Simulation summary

When an O vacancy in the near-interface region of a SiO2/Si3N4 heterostructure (1.4 Å from interface 2 in a-SiO2, coordinated by 2 Si) is calculated with HSE06 (remark: one site in one model; the defect moves or rebonds away from this site; this method missed its lab check), the transition level above valence band of amorphous Si3N4 (+2/0) is 0.40 eV, the transition level below conduction band of amorphous Si3N4 (+2/0) is 4.05 eV, the transition level above valence band of amorphous SiO2 (+2/0) is 2.73 eV and the transition level below conduction band of amorphous SiO2 (+2/0) is 4.74 eV.